Simulation summary

When a neutral vacant nickel site (Va$_{\mathrm{Ni}}$) (site 1 of 4) in Ti$_2$MoNi$_9$ (P4/mmm) (48-atom cell, from the pure elements) is calculated with PET-OMat-S (machine-learned potential), the formation energy E$_f$ is 1.78 eV.

We ran DFT (PBEsol) on a neutral iridium self-interstitial (Ir$_{\mathrm{i}}$) in YIr$_6$Ge$_3$Si (P-6m2) (33-atom cell, from the pure elements) and found that its formation energy E$_f$ is 4.05 eV.

We ran r2SCAN meta-GGA on a neutral vacant rhodium site (Va$_{\mathrm{Rh}}$) in Rh$_2$ZnIn$_5$ (P4$_2$/m) (32-atom cell, from the pure elements) and found that its formation energy E$_f$ is 1.82 eV.

When a neutral gallium-on-zirconium antisite (Ga$_{\mathrm{Zr}}$) in Zr$_2$GaSb$_3$ (P-4m2) (24-atom cell, from the pure elements) is calculated with DFT (PBEsol), the formation energy E$_f$ is 3.31 eV.

When a neutral C interstitial in Ca4HfNb3N8 (R-3m) (32-atom cell, from the pure elements) is calculated with optB88-vdW (remark: doubtful: it includes the strain energy of another functional's geometry), the formation energy E$_f$ is 4.24 eV.

We ran r2SCAN+rVV10 on a neutral vacant scandium site (Va$_{\mathrm{Sc}}$) (site 2 of 2) in Sc$_3$PdAg$_3$O$_8$ (C2/m) (30-atom cell, from the pure elements) and found that its formation energy E$_f$ is 12.85 eV.

We ran DFT (PBEsol) on a neutral In-on-Ti antisite (site 2 of 3) in Ti5AuIn4 (P4/mmm) (40-atom cell, from the pure elements) and found that its formation energy E$_f$ is 0.90 eV.

We ran DFT (PBEsol) on a neutral Zn vacancy (site 2 of 4) in MgZn2S2Se (P3m1) (48-atom cell, from the pure elements) and found that its formation energy E$_f$ is 3.89 eV.